Calculated properties

When trigonal WSSe in P3̄m1 ((0001)-plane biaxial strain: +3%) is calculated with PET-OMat-S+D3(BJ) (machine-learned potential), the strain energy E_s is 25.24 meV/atom and the half-trace of the in-plane stress tensor (compression negative) is 6.888 GPa. When trigonal lanthanum oxide (La₂O₃) in P3̄m1 ((101̄0)-plane biaxial strain: +1.2%) is calculated with HSE06@PBE, the calculated E_g is 5.68 eV. In the lab, unstrained La2O3 (P-3m1) shows a band gap of 5.4 eV. When monoclinic tantalum zirconium telluride (TaZrTe₄) in P2/m is calculated with rVV10, the N(E) within ~0.2 eV of E_F is 0.568 states/eV per atom. We ran GGA-PBE on rhombohedral Pt-Ni-Cu compound PtNi₂Cu₄ in R3m and found that its N(E) within ~0.2 eV of E_F is 0.668 states/eV per atom. We ran PET-OMAD-S (machine-learned potential) on monoclinic cesium lutetium silver antimonide (CsLuAg₈Sb₄) in C2/m and found that its formation energy per atom is -0.11 eV atom⁻¹. When tetragonal Fe-Co-Ni compound Fe₂CoNi in P4/mmm (uniaxially strained by -0.75% along [100]) is calculated with GGA-PBE, the D(E_F) is 1.083 states/eV per atom, the ⟨v_F⟩ is 3.086 10⁵ m/s, the spin polarization around the Fermi energy is -40.96 % and the largest single-site spin moment (m_max) is 2.547 μB. We ran PET-OMat-S (machine-learned potential) on ScBiAl2O6 in P-3m1 and found that its volume is 11.8 Å³/atom. We ran MS2 on Ca3GeAs in Pm-3m and found that its volume is 32.8 Å³/atom.